DFT results

Within DFT-LDA, the (0001) face of hexagonal MoRu2 (P63/mmc, No. 194) (t_film = 6.5 Å) is found to have a surface formation energy of 2.75 J m-2.
The (001) face of monoclinic MgRuO4 (P2/c, No. 13) (t_film = 5.0 Å) was studied in AM05, where its surface formation energy equals 1.07 J m-2.
Within DFT (PBEsol), the (101) face of tetragonal MnPt4Ni5 (P4/m, No. 83) (t_film = 9.2 Å) is found to have a surface formation energy of 2.56 J m-2.
Within DFT (PBEsol), the (010) face of monoclinic MgBi2O4 (C2/m, No. 12) (t_film = 8.4 Å) is found to have a surface formation energy of 0.90 J m-2.
The (100) face of tetragonal ZrNbGa (P4/nmm, No. 129) (t_film = 7.6 Å) was studied in r²SCAN+D3(BJ)-ATM, where its surface formation energy equals 2.40 J m-2.
Within HSE06 hybrid DFT, the (10-10) face of hexagonal Sc2Zn3Al (P63/mmc, No. 194) (t_film = 9.1 Å) (remark: doubtful: it includes the strain energy of another functional's geometry) is found to have a surface formation energy of 1.36 J m-2.
The (100) face of tetragonal HfCoSi (P4/nmm, No. 129) (t_film = 11.1 Å) was studied in DFT-LDA (remark: doubtful: it includes the strain energy of another functional's geometry), where its surface formation energy equals 2.76 J m-2.
Within DFT (PBEsol), the (10-10) face of trigonal V2Mo3Cr4 (P-3m1, No. 164) (t_film = 3.6 Å) is found to have a surface formation energy of 3.31 J m-2.
The (11-20) face of rhombohedral Ba2NiZn (R3m, No. 160) (t_film = 6.5 Å) was studied in DFT (PBEsol), where its surface formation energy equals 0.58 J m-2.
Within PET-OMat-S (machine-learned potential), the (010) face of monoclinic Cu2SiSe3 (Cc, No. 9) (t_film = 17.4 Å) is found to have a surface formation energy of 0.27 J m-2.
The (100) face of tetragonal Ti4VIr3 (I4/mmm, No. 139) (t_film = 10.8 Å) was studied in PET-OMat-S (machine-learned potential), where its surface formation energy equals 2.05 J m-2.
The (001) face of monoclinic MgSnGe2O6 (C2/c, No. 15) (t_film = 8.0 Å) was studied in DFT-LDA (remark: doubtful: it includes the strain energy of another functional's geometry), where its surface formation energy equals 1.03 J m-2.
The (110) face of tetragonal Sc2PdAg (P4/mmm, No. 123) (t_film = 14.1 Å) was studied in r2SCAN meta-GGA, where its surface formation energy equals 1.22 J m-2.
The (110) face of tetragonal Mg5Pd4Ni (P4/mmm, No. 123) (t_film = 8.5 Å) was studied in BEEF-vdW (remark: doubtful: it includes the strain energy of another functional's geometry), where its surface formation energy equals 1.15 J m-2.
Within r2SCAN meta-GGA, the (100) face of tetragonal TiNiGe2 (P4/nmm, No. 129) (t_film = 11.0 Å) is found to have a surface formation energy of 1.70 J m-2.
Within PET-MAD-S 1.6 (machine-learned potential), the (110) face of B1 ScSe (t_film = 3.8 Å) is found to have a surface formation energy of 0.88 J m-2.
The (11-20) face of rhombohedral Ta2W3 (R-3m, No. 166) (t_film = 9.0 Å) was studied in EAM (force field), where its surface formation energy equals 2.31 J m-2.
The (010) surface of Pd3Ag2Sn (Cmmm) (18.4 Å film) was studied in r²SCAN+SOC, where its surface formation energy equals 1.25 J m-2.
Within PET-OMAD-S (machine-learned potential), the (010) surface of InSbTe4 (C2/m) (8.6 Å film) is found to have a surface formation energy of 0.33 J m-2.
Within PET-OMat-S (machine-learned potential), the (100) face of tetragonal Hf2Co2Au (P4/mbm, No. 127) (t_film = 10.4 Å) is found to have a surface formation energy of 1.76 J m-2.
The (110) surface of InAlP2 (I-42d) (6.0 Å film) was studied in WC (remark: doubtful: it includes the strain energy of another functional's geometry), where its surface formation energy equals 0.92 J m-2.
Within SevenNet-l3i5 (machine-learned potential), the (10-10) face of hexagonal Ta2Fe3Ga (P63/mmc, No. 194) (t_film = 4.2 Å) is found to have a surface formation energy of 2.21 J m-2.
The (100) face of tetragonal Ir2Pt (I4/mmm, No. 139) (t_film = 9.6 Å) was studied in r²SCAN+SOC, where its surface formation energy equals 2.68 J m-2.
Within MS1, the (100) face of monoclinic Mg2Pd2In3 (C2/m, No. 12) (t_film = 4.6 Å) (remark: doubtful: it includes the strain energy of another functional's geometry) is found to have a surface formation energy of 0.99 J m-2.